Simulation summary

Zr2Ti2VC5 (R-3m), neutral V vacancy, 40-atom cell by LDA → DOS within ~0.4 eV of E_F 0.291 states/eV per atom